{"formula": "Sn2S3Se", "sg": "Imm2, no. 44", "case": "ε_biax = +1.5% in the (001) plane", "xc": "GGA-PBEsol", "calculated bandgap [eV]": 0.63}